Calculated properties

HSE06 with spin–orbit coupling run on strontium metavanadate (C222), conduction electrons finished: Seebeck coefficient at 900 K (doping 1e+18 per cm³) = -789 μV/K, Seebeck coefficient at 900 K (doping 1e+19 per cm³) = -590 μV/K, Seebeck coefficient at 900 K (doping 1e+20 per cm³) = -392 μV/K, Seebeck coefficient at 900 K (doping 1e+21 per cm³) = -193 μV/K
r²SCAN with spin–orbit coupling run on Ag2SnTe2Se (Cmc21), holes (remark: The undoped crystal's own electrons and holes change the coefficient by 10 μV/K or more up to 10¹⁹ per cm³ at 300 K, up to 10²⁰ at 600 K and up to 10²⁰ at 900 K, and the second set's often at heavier doping and lower temperature too. Those values, of which some even have their sign reversed, hang on the gap, and on giving electrons and holes the same relaxation time. r2SCAN usually makes a gap too narrow. HSE06 gives these bands a gap of 0.37 eV) finished: Seebeck coefficient at 900 K (doping 1e+18 per cm³) = -76 μV/K, Seebeck coefficient at 900 K (doping 1e+19 per cm³) = -46 μV/K, Seebeck coefficient at 900 K (doping 1e+20 per cm³) = 179 μV/K, Seebeck coefficient at 900 K (doping 1e+21 per cm³) = 111 μV/K
r²SCAN with spin–orbit coupling run on rhombohedral sodium niobium oxide (R3c), conduction electrons finished: Seebeck coefficient at 900 K (doping 1e+18 per cm³) = -805 μV/K, Seebeck coefficient at 900 K (doping 1e+19 per cm³) = -607 μV/K, Seebeck coefficient at 900 K (doping 1e+20 per cm³) = -410 μV/K, Seebeck coefficient at 900 K (doping 1e+21 per cm³) = -220 μV/K
HSE06 with spin–orbit coupling run on MgPSeS2 (C2/m), hole carriers finished: Seebeck coefficient at 900 K (doping 1e+18 per cm³) = 748 μV/K, Seebeck coefficient at 900 K (doping 1e+19 per cm³) = 550 μV/K, Seebeck coefficient at 900 K (doping 1e+20 per cm³) = 353 μV/K, Seebeck coefficient at 900 K (doping 1e+21 per cm³) = 164 μV/K
r²SCAN with spin–orbit coupling run on Bi3In3S8 (R-3m), conduction electrons (remark: The undoped crystal's own electrons and holes change the coefficient by 10 μV/K or more up to 10²⁰ per cm³ at 300 K, up to 10²¹ at 600 K and up to 10²¹ at 900 K, and the second set's often at heavier doping and lower temperature too. Those values hang on the overlap, and on giving electrons and holes the same relaxation time. r2SCAN can close a real gap. HSE06 gives these bands no gap) finished: Seebeck coefficient at 900 K (doping 1e+18 per cm³) = -6 μV/K, Seebeck coefficient at 900 K (doping 1e+19 per cm³) = -6 μV/K, Seebeck coefficient at 900 K (doping 1e+20 per cm³) = -5 μV/K, Seebeck coefficient at 900 K (doping 1e+21 per cm³) = 0 μV/K
r²SCAN with spin–orbit coupling run on Ba2ZnUO6 (Fm-3m), holes finished: Seebeck coefficient at 900 K (doping 1e+18 per cm³) = 796 μV/K, Seebeck coefficient at 900 K (doping 1e+19 per cm³) = 598 μV/K, Seebeck coefficient at 900 K (doping 1e+20 per cm³) = 400 μV/K, Seebeck coefficient at 900 K (doping 1e+21 per cm³) = 204 μV/K
r²SCAN with spin–orbit coupling run on SrCaMg2Sn2 (P3m1), electrons (remark: The undoped crystal's own electrons and holes change the coefficient by 10 μV/K or more up to 10²⁰ per cm³ at 300 K, up to 10²⁰ at 600 K and up to 10²⁰ at 900 K, and the second set's often at heavier doping and lower temperature too. Those values hang on the overlap, and on giving electrons and holes the same relaxation time. r2SCAN can close a real gap. HSE06 gives these bands no gap) finished: Seebeck coefficient at 900 K (doping 1e+18 per cm³) = -51 μV/K, Seebeck coefficient at 900 K (doping 1e+19 per cm³) = -52 μV/K, Seebeck coefficient at 900 K (doping 1e+20 per cm³) = -60 μV/K, Seebeck coefficient at 900 K (doping 1e+21 per cm³) = -63 μV/K
r²SCAN with spin–orbit coupling run on Ca4Bi6O13 (Amm2), hole carriers finished: Seebeck coefficient at 900 K (doping 1e+18 per cm³) = 759 μV/K, Seebeck coefficient at 900 K (doping 1e+19 per cm³) = 561 μV/K, Seebeck coefficient at 900 K (doping 1e+20 per cm³) = 364 μV/K, Seebeck coefficient at 900 K (doping 1e+21 per cm³) = 178 μV/K
r²SCAN with spin–orbit coupling run on scandium(III) telluride (C2/m), hole carriers (remark: The undoped crystal's own electrons and holes change the coefficient by 10 μV/K or more up to 10¹⁹ per cm³ at 300 K, up to 10²⁰ at 600 K and up to 10²⁰ at 900 K, and the second set's often at heavier doping and lower temperature too. Those values, of which some even have their sign reversed, hang on the overlap, and on giving electrons and holes the same relaxation time. r2SCAN can close a real gap. HSE06 gives these bands a gap of 0.22 eV) finished: Seebeck coefficient at 900 K (doping 1e+18 per cm³) = -13 μV/K, Seebeck coefficient at 900 K (doping 1e+19 per cm³) = -4 μV/K, Seebeck coefficient at 900 K (doping 1e+20 per cm³) = 63 μV/K
r²SCAN with spin–orbit coupling run on Y2Cu2O2SeS (P4mm), hole carriers finished: Seebeck coefficient at 900 K (doping 1e+18 per cm³) = 756 μV/K, Seebeck coefficient at 900 K (doping 1e+19 per cm³) = 557 μV/K, Seebeck coefficient at 900 K (doping 1e+20 per cm³) = 360 μV/K, Seebeck coefficient at 900 K (doping 1e+21 per cm³) = 171 μV/K
HSE06 with spin–orbit coupling run on YIn3S6 (P21/m), holes finished: Seebeck coefficient at 900 K (doping 1e+18 per cm³) = 707 μV/K, Seebeck coefficient at 900 K (doping 1e+19 per cm³) = 508 μV/K, Seebeck coefficient at 900 K (doping 1e+20 per cm³) = 310 μV/K, Seebeck coefficient at 900 K (doping 1e+21 per cm³) = 116 μV/K
r²SCAN with spin–orbit coupling run on alpha-GeSe (Pnma), holes (remark: The undoped crystal's own electrons and holes change the coefficient by 10 μV/K or more up to 10¹⁸ per cm³ at 900 K, and the second set's often at heavier doping and lower temperature too. Those values hang on the gap, and on giving electrons and holes the same relaxation time. r2SCAN usually makes a gap too narrow. HSE06 gives these bands a gap of 1.34 eV) finished: Seebeck coefficient at 900 K (doping 1e+18 per cm³) = 511 μV/K, Seebeck coefficient at 900 K (doping 1e+19 per cm³) = 509 μV/K, Seebeck coefficient at 900 K (doping 1e+20 per cm³) = 316 μV/K, Seebeck coefficient at 900 K (doping 1e+21 per cm³) = 137 μV/K